First-principles data

potassium copper niobium oxide KCuNb₂O₆ (R32) by HSE06 -> computed band gap 1.52 eV
boron nitride (Fmm2) by HSE06@PBE -> computed band gap 4.61 eV [observed: BN (h-BN, P63/mmc): band gap 6.1 eV]